Calculated properties

Q: What does DFT-r2SCAN give for cubic PdNi (Pm-3m)?
A: The net spin moment is 0.57 μ_B/atom.

Q: What does DFT-PBE give for cubic MoRu (Pm-3m) (remark: doubtful)?
A: The net spin moment is 0.41 μ_B/atom.

Q: What does SCAN give for trigonal MoVSSeTe2 (P3m1) (under 1 GPa pressure)?
A: The net spin moment is 0.15 μ_B/atom.

Task: estimate the DFT (LDA) result for WVO4 (P21/c).
Answer: net spin moment 0.33 μ_B/atom